At the r²SCAN + spin-orbit coupling level, La5Y11O24 (P1) shows a r2SCAN gap with the coupling of 4.03 eV.
At the DFT (r2SCAN) level, ScPd5Sn (P4/mmm) shows an electrons per atom (filled shells, Sn 5p) of 2.6 and a band centre from the Fermi level (filled shells, Sn 5p) of -3.31 eV.
At the DFT (r2SCAN) level, PtAg2Au6 (C2/m) shows a reflectance (450 nm) of 52 %, a reflectance (550 nm) of 58 %, a reflectance (633 nm) of 64 % and a reflectance (650 nm) of 65 %.
According to DFT (r2SCAN), Cs3Cu8Se6 (C2/m) has a nearest neighbours (Cu–Se) of 2.36 Å and a nearest neighbours (Cs–Se) of 3.55 Å.
According to DFT (r2SCAN), Ru2CrAl (P4/mmm) has a log moment slope with log volume of 2.67 and a hydrostatic bulk modulus of 234 GPa.
At the DFT (r2SCAN) level, BaSr2Ga2Al3 (P63/mmc) shows a formation energy of -0.45 eV per atom.
According to r²SCAN+rVV10, Ba2SnSbAs (P21/m) has a bulk over shear modulus of 4.36, a longitudinal sound speed of 2.80 km/s, a transverse sound speed of 1.17 km/s, a mean sound speed of 1.32 km/s, a Debye temperature of 117 K and a minimum lattice thermal conductivity of 0.25 W/(m K).
According to r²SCAN+rVV10, Ba6OSe3S2 (C2/m) has a gap slope with pressure of -40.1 meV/GPa, a computed gap slope with log volume of 1.80 eV, a computed least direct gap slope with log volume of 1.42 eV and a hydrostatic bulk modulus of 44.8 GPa.
At the DFT (r2SCAN) level, Ba4GaNb3O12 (Im-3m) shows a bulk modulus of 175 GPa.
According to DFT (r2SCAN), Ca8Mg2Ir (C2/m) has an elastic constant (C44) of 9.4 GPa, an elastic constant (C55) of 12.1 GPa, an elastic constant (C66) of 13.4 GPa, an elastic constant (C15) of -2.6 GPa, an elastic constant (C25) of 3.6 GPa and an elastic constant (C35) of -2.3 GPa.
At the DFT (r2SCAN) level, La6Mg23Bi (Fm-3m) shows an interband ε2 (3 eV) of 9.8 and an interband ε2 (5 eV) of 2.8.
At the DFT (r2SCAN) level, MgNiAl4 (Cmcm) shows an elastic constant (C44) of 65.7 GPa, an elastic constant (C55) of 66.5 GPa and an elastic constant (C66) of 52.7 GPa.
At the DFT (r2SCAN) level, PdPtAgZn (P4mm) shows a states at Fermi level with spin-orbit coupling of 0.28 per eV per atom.
According to r²SCAN+rVV10, La2Cl3 (C2/m) has an electron density of states mass of 4.5 m_e, an effective density of conduction states at 300 K of 2.4e+20 per cm³, a distance to the next conduction band of 0.08 eV, a hole mass of 3.6 m_e, a hole density of states mass of 4.5 m_e and an effective density of valence states at 300 K of 2.4e+20 per cm³.
At the r²SCAN + spin-orbit coupling level, Cs2ThBr4Cl2 (C2/m) shows a r2SCAN gap with the coupling of 4.45 eV.
At the DFT (r2SCAN) level, Cu5ZnGe (C2/c) shows a colour CIELAB (L*) of 84, a colour CIELAB (a*) of 2, a colour CIELAB (b*) of 9 and a colour CIELAB (C*) of 9.